DFT results

clean W(110), reaction [C5H4N]* + MoF6 → F* + [C5H4N]MoF5* at a full inhibitor layer of pyridine (bound by pyridine → C5H4N* + ½ H2; 4.7 per nm²), A = 1.48 nm² per cell by optB88-vdW//r2SCAN+rVV10 (remark: not checked against measurements) -> reaction energy from the separated reactants to the adsorbed products -1.03 eV
tetragonal Ti₂Ag (I4/mmm), r²SCAN geometry by r2SCAN + SOC -> specific Sharvin conductance, (001) plane 0.593 ×10¹⁵ S/m², specific Sharvin conductance, (100) plane 0.431 ×10¹⁵ S/m², specific Sharvin conductance, (110) plane 0.451 ×10¹⁵ S/m², specific Sharvin conductance, (101) plane 0.444 ×10¹⁵ S/m², specific Sharvin conductance, (111) plane 0.465 ×10¹⁵ S/m²
amorphous Si3N4 with 4.3 NH2 and 4.3 NH per nm², reaction N-H* + benzaldehyde → N-(benzaldehyde·H)*, 1.16 nm² cell by r2SCAN+rVV10 (remark: this method missed its lab check on barriers; its edge-sharing tetrahedra may be unusually reactive; one patch of a glass that a learned potential made; the slab has a lower form) -> reaction barrier from the adsorbed state 1.04 eV, E_TS relative to the separated reactants 0.20 eV
gas-phase dissociation MeN=CH2 → CH3NCH + H, parent molecule: N-methylmethanimine by r2SCAN-D4//ωB97X-D3(BJ) (remark: not checked against measurements) -> bond dissociation energy (BDE) at 0 K 3.93 eV
amorphous In-Ga-Zn oxide (In:Ga:Zn = 4:2:3), Zn atom (bonded to 4 O at 1.88 to 1.99 Å), defect-free, quenched sample 4 by HSE06 on r2SCAN geometries (remark: such values missed their lab check; a learned potential made the glass) -> QCC C_Q for Zn-67 -24.5 MHz
gaseous Rh(allyl)(CO)3⁺, doublet, cation of: (allyl)tricarbonylrhodium by ωB97X-D3(BJ) -> lowest integrated Hirshfeld spin density on a single carbonyl ligand 0.04, highest CO ligand spin population (Hirshfeld) 0.10
Si(OH)₂F-OSiH₃ + OH⁻ + N(CH₃)₄⁺ reaction (aqueous, Si-O cleavage, SiO₂ cluster model), 3 additional explicit water molecules, 1 M preassociated etchant, associative pathway by ωB97M-V/C-PCM//B3LYP-D4 (remark: this method missed its lab check) -> free energy of activation ΔG_act (25 °C, max. rise from reactants or any prior minimum) 41.3 kJ mol⁻¹, log10 of the pseudo-first-order Eyring rate constant per bond in s⁻¹ at 25 °C and 1 mol/L preassociated etchant 5.6
zincblende GeSi (F-43m), gold-for-silicon substitution by r2SCAN with HSE06 band edges (remark: spin-orbit coupling matters here, and is left out; less sure for a partly filled d or f shell) -> trap level E_t − E_v (0/-) 0.67 eV, trap depth E_c − E_t (0/-) 0.42 eV
3C-SiC (F-43m), F on C's site, 3C polytype, charge +2, spin 1/2, about C3v symmetry, nucleus: C with 4 Si at 1.88 to 1.89 Å, 6.56 Å from the atom with the most spin, mean of 3 alike by r2SCAN on HSE06 geometries (remark: probably depends on the cell's size; in a test radical the isotropic part was over 25% off the all-electron value) -> isotropic HFCC for ¹³C 10.3 MHz, dipolar part of the ¹³C hyperfine interaction, (A∥ − A_iso)/2 0.04 MHz
gas-phase dissociative ionization e⁻ + IrCp2 → IrCp⁺ + Cp + 2 e⁻ by r2SCAN-D4//ωB97X-D3(BJ) (remark: not checked against measurements) -> thermochemical onset at 0 K 11.02 eV
silicon, substitutional thallium impurity, q = -1 by hybrid DFT (HSE06) -> isotropic on-site force constant of Tl 10.2 eV/Å²
originally bare AlN(10-10) in which 4.3 N per nm² were replaced by 3 F apiece, removal of one surface atom as AlF3(g), surface area of 0.93 nm² per cell by r2SCAN+rVV10 (remark: not checked against measurements; a rebuilt layer, which a real surface needn't reach; an upper bound) -> ΔE_removal at the most favorable site found, with any ligands drawn from the surface 3.94 eV